DFT results

crystal, symmetry, system, functional, density of states within about 0.2 eV of the Fermi level [states/eV per atom]
hexagonal ZrTiBSe, "P-6m2, no. 187", keeping the ZrTiCSe lattice, BEEF-vdW, 0.511
orthorhombic BaAu2Si, "Pmmn, no. 59", -, optB88-vdW, 0.479